DFT results

- 6-layer stack of BN in Ab Bc Ca Ab Bc Ca stacking, bottom-up stacking notation, uppercase anions: DFT (LDA) (remark: not checked against measurements; the LDA lacks long-range dispersion) interlayer binding energy (per interface) 10.26 meV/Å²